Computed values

| crystal | space group | method | result |
|---|---|---|---|
| orthorhombic Ti3GeO8 | Cmmm | DFT (r2SCAN) | high-frequency dielectric constant 6.24; minimum optical phonon frequency at q = 0 -107 cm⁻¹; highest zone-centre phonon wavenumber with the longitudinal-optical (LO) correction 817 cm⁻¹ |
| rhombohedral Sr6CaSn(BO3)6 | R-3 | r²SCANh | high-frequency dielectric constant 2.92; minimum optical phonon frequency at q = 0 86 cm⁻¹; highest zone-centre phonon wavenumber with the longitudinal-optical (LO) correction 1392 cm⁻¹ |
| monoclinic Al2Ge2O7 | C2/c | hybrid DFT (HSE06) | high-frequency dielectric constant 2.86; minimum optical phonon frequency at q = 0 106 cm⁻¹; highest zone-centre phonon wavenumber with the longitudinal-optical (LO) correction 1047 cm⁻¹ |
| triclinic BaCa3La2Sb2O12 | P1 | r²SCANh | high-frequency dielectric constant 3.72; minimum optical phonon frequency at q = 0 81 cm⁻¹; highest zone-centre phonon wavenumber with the longitudinal-optical (LO) correction 711 cm⁻¹ |
| monoclinic CaLaMgTaO6 | P21 | r²SCANh | high-frequency dielectric constant 3.95; minimum optical phonon frequency at q = 0 87 cm⁻¹; highest zone-centre phonon wavenumber with the longitudinal-optical (LO) correction 807 cm⁻¹ |
| monoclinic Na4SnO3 | Cc | HSEsol | high-frequency dielectric constant 3.34; minimum optical phonon frequency at q = 0 82 cm⁻¹; highest zone-centre phonon wavenumber with the longitudinal-optical (LO) correction 634 cm⁻¹ |
| alpha-Gd2Mo3O12 | - | HSE06, on the structure from r²SCAN+U | high-frequency dielectric constant 3.89 |
| trigonal BaMgO2 | P3121 | r²SCAN0 | high-frequency dielectric constant 3.13; minimum optical phonon frequency at q = 0 88 cm⁻¹; highest zone-centre phonon wavenumber with the longitudinal-optical (LO) correction 691 cm⁻¹ |